First-principles data

ordered In0.25Ga0.5Al0.25Sb in P-42m was studied in HSE06 hybrid DFT, where its theoretical Eg equals 0.83 eV.
PdCo in P4/mmm was studied in DFT (PBEsol), where its theoretical Eg equals 0.00 eV. In the lab, Pd0.5Co0.5 (alloy) shows a band gap of 0 eV (metallic, no gap).
CrIr7 in Fm-3m was studied in MS-PBEl, where its theoretical Eg equals 0.00 eV.
Within M05-2X, C10H6S2 in P-1 (constrained to the C10H6Se2 lattice) is found to have a theoretical Eg of 5.71 eV.
FeSi-type chromium monogermanide was studied in DFT-LDA, where its theoretical Eg equals 0.00 eV.
Within r2SCAN meta-GGA, TiZrThO6 in Cm is found to have a theoretical Eg of 3.69 eV.
Cd2SnPb2Se5 in I4mm was studied in r2SCAN meta-GGA, where its theoretical Eg equals 0.00 eV.
Within HSE06+D3, Pt2Sn3S7Se3 in P3m1 is found to have a theoretical Eg of 1.12 eV.
Al4SnSiTe2 in I-4 (on the lattice of Al4SnSiSe2) was studied in mBJ, where its theoretical Eg equals 1.25 eV.
Within PBEsol+DMFT, V2HfN in Cmc2_1 (constrained to the HfTi2N lattice) is found to have a theoretical Eg of 0.00 eV.
WSnS4 in R3m was studied in HSE06 hybrid DFT, where its theoretical Eg equals 0.49 eV.
ordered Ba1.5Sr0.5MnO3 in C2 (constrained to the Ba3SrCu2O6 lattice) was studied in DFT (PBEsol), where its theoretical Eg equals 0.00 eV.
Within r2SCAN+D3(BJ), HfTa2S2Se4 in P3m1 (+3% biaxial strain in the (0001) plane) is found to have a theoretical Eg of 0.00 eV.
ReSTe in Cm was studied in DFT-LDA, where its theoretical Eg equals 0.00 eV.
Within OFR2, AlMo3Nb3V in R3 is found to have a theoretical Eg of 0.00 eV.
NbZr2B6 in R-3m was studied in rMS-RPBEl, where its theoretical Eg equals 0.00 eV.
MnPbIn2Cl6 in R-3 was studied in r2SCANh, where its theoretical Eg equals 3.37 eV.
Within DD-r2SCANH, SrNa4As2 in R-3m is found to have a theoretical Eg of 1.38 eV.
Cs2MgIBr3 in Immm (at 1.5 GPa) was studied in HSE06 hybrid DFT, where its theoretical Eg equals 4.47 eV.
Cu4AgPt3 in Pmm2 (-2% uniaxial deformation along [010]) was studied in BEEF-vdW, where its theoretical Eg equals 0.00 eV.
Within DFT (PBEsol), In3Al2N5 in R-3m is found to have a theoretical Eg of 1.41 eV. In experiments on Al0.40In0.60N (alloy, P63mc), the optical gap is 2.3 eV (film, 298 K, apparent gap, high residual carrier concentration, optical transmittance).
Within r2SCANh, SnMgPAs in I2_12_12_1 is found to have a theoretical Eg of 1.85 eV.
Within WC, LuInGe2O7 in C2/m is found to have a theoretical Eg of 2.84 eV.
Rh3P2 in P-4m2 was studied in vdW-DF-cx, where its theoretical Eg equals 0.00 eV.